Computed values

Within r²SCAN, Hf7SnV8W4O48 in P1 is found to have a magnetic moment of 0.0 μB per atom.
O10RbV4 in Immm, orthorhombic was studied in r²SCAN (remark: the magnetic order is undecided), where its magnetic moment equals 0.1 μB per atom.
Within r²SCAN, AlHfW8 in C2/m, monoclinic is found to have a magnetic moment of 0.0 μB per atom.
TmCrO4Cl in C2/m was studied in r²SCAN (remark: 4f moments left out), where its magnetic moment equals 0.0 μB per atom.
KNi2P4 in I4/mmm, tetragonal was studied in PBEsol, where its magnetic moment equals 0.0 μB per atom.
C32Ti31Tm in C2/m, monoclinic was studied in r²SCAN (remark: 4f moments left out), where its magnetic moment equals 0.0 μB per atom.
B12MgSi2 in Pbam, orthorhombic was studied in r²SCAN, where its magnetic moment equals 0.0 μB per atom.
Ti8Ge15WO48 in P1 was studied in HSE06, where its magnetic moment equals 0.0 μB per atom.